Simulation summary

[rev-vdW-DF2] hydroxylated (-111) surface of monoclinic HfO2 with 2.3 terminal OH/nm² and 2.3 bridging OH/nm², band of the bend of OH bonded to two Hf (the 4th highest in wavenumber of 4 such; one mode per cell) at the reacting site after the step O-H* + Hf(OMe)4 → O-Hf(OMe)3* + MeOH, slab model with a cell area of 1.3 nm² (remark: such values missed their lab check in r2SCAN+rVV10; the product may have lower forms): harm. freq. = 779 1/cm
[rev-vdW-DF2] amorphous SiO2 with 4.1 OH per nm², band of the bend of OH bonded to Si (mixed with the motion of the slab's own bonds; Si-O stretch of OH bonded to Si; the 2nd highest in wavenumber of 3 such; one mode per cell) at the reacting site after the step O-H* + SiMe3Cl → O-SiMe3* + HCl, 1.5 nm² cell (remark: such values missed their lab check in r2SCAN+rVV10; one small patch, and a learned potential made the glass; the product may have lower forms): harm. freq. = 1041 1/cm